Calculated properties

compound & space group & functional & plasma frequency [eV] & rms Fermi velocity [×10⁵ m/s] & resistivity times mean free path [×10⁻¹⁶ Ω m²] & lowest plasma frequency [eV] & highest plasma frequency [eV] & resistivity times mean free path along best axis [×10⁻¹⁶ Ω m²] \\
\hline
Mg$_{3}$Ag$_{4}$In & P4/mmm & r2SCAN meta-GGA & 7.54 & 13.1 & 11.5 & 7.32 & 7.64 & 11.2 \\
Ca$_{3}$Ag$_{4}$Bi$_{4}$ & Immm & r²SCAN+rVV10 & 2.83 & 6.09 & 39.2 & 1.76 & 3.52 & 27.1 \\
Sr$_{2}$Pd$_{4}$In$_{3}$Ge & P-4m2 & r2SCAN meta-GGA & 4.48 & 6.16 & 16.0 & 3.13 & 5.01 & 12.9 \\
MgZr$_{2}$Ta & Pmmm & r2SCAN meta-GGA & 4.33 & 3.61 & 10.5 & 3.32 & 5.26 & 7.02 \\
YHfNi2As2 & P63/mmc & r2SCAN meta-GGA & 3.01 & 3.94 & 22.8 & 2.90 & 3.21 & 18.1 \\
HfTiBiAs & P-6m2 & r2SCAN meta-GGA & 2.08 & 3.24 & 40.5 & 1.89 & 2.17 & 36.3 \\
Nb$_{3}$Fe$_{5}$B$_{2}$ & P4/mbm & r2SCAN meta-GGA & 2.43 & 2.82 & 26.1 & 1.39 & 3.71 & 12.2 \\
V$_{2}$Pt$_{9}$Ga & P4/mmm & r2SCAN meta-GGA & 3.54 & 3.64 & 15.6 & 2.44 & 3.98 & 12.7 \\
AsTe$_{3}$ & R-3m & r²SCAN+rVV10 & 10.40 & 15.1 & 6.98 & 10.10 & 10.97 & 6.39 \\
Mg$_{2}$Ga$_{8}$Al & P4/mmm & r2SCAN meta-GGA & 8.07 & 11.6 & 9.26 & 7.37 & 8.40 & 8.70 \\
Y$_{4}$Ag$_{2}$AuGa & R-3m & r2SCAN meta-GGA & 3.54 & 4.22 & 17.8 & 3.48 & 3.57 & 17.6 \\
Ni2AuTe3 & P-3m1 & r2SCAN meta-GGA & 3.07 & 4.76 & 26.3 & 2.67 & 3.24 & 24.0 \\
Nb$_{12}$Zn$_{3}$Sn & Pmmm & r2SCAN meta-GGA & 3.09 & 2.50 & 14.2 & 2.73 & 3.26 & 13.4 \\
Zr$_{2}$FeIr$_{9}$ & P4/mmm & r2SCAN meta-GGA & 4.86 & 4.47 & 10.4 & 4.22 & 5.15 & 9.30 \\
CsBaMn2I8 & P-3 & r²SCAN+U+rVV10 & 0.78 & 1.31 & 118 & 0.26 & 0.93 & 82.2 \\
Mg$_{6}$SnBi$_{2}$ & Immm & r²SCAN+rVV10 & 4.72 & 7.28 & 17.4 & 2.79 & 6.66 & 9.49 \\